Calculated properties

transition-state theory on optB88-vdW//r²SCAN+rVV10 (no better than guessing on published processes) gives the initial uptake of RuO4 after the inhibitor acetylacetone (enol) (100 Pa; a full layer wherever it stays) on pristine Ru(0001) compared to a-SiO<sub>2</sub> with a surface OH density of 4.1 per nm² (under 10 Pa of precursor) (remark: r2SCAN+rVV10 missed its lab check on sticking probabilities; first steps on ideal surfaces, not a film's selectivity; one patch of a glass that a learned potential made; the limits are for a further step that takes 1 s or no time; the slab has a lower form; this approach missed its lab check on selectivity; uptake on Ru(0001) may be too high) a lower bound on log10 of the ratio of uptake rates, Ru(0001) to SiO<sub>2</sub>, at 150 °C of 10.1, a lower bound on log10 of the ratio of uptake rates, Ru(0001) to SiO<sub>2</sub>, at 250 °C of 9.0, a lower bound on log10 of the ratio of uptake rates, Ru(0001) to SiO<sub>2</sub>, at 350 °C of 8.2, an upper limit of log10 of the uptake rate on Ru(0001) over that on SiO<sub>2</sub> at 150 °C of 22.2, an upper limit of log10 of the uptake rate on Ru(0001) over that on SiO<sub>2</sub> at 250 °C of 21.1 and an upper limit of log10 of the uptake rate on Ru(0001) over that on SiO<sub>2</sub> at 350 °C of 20.3.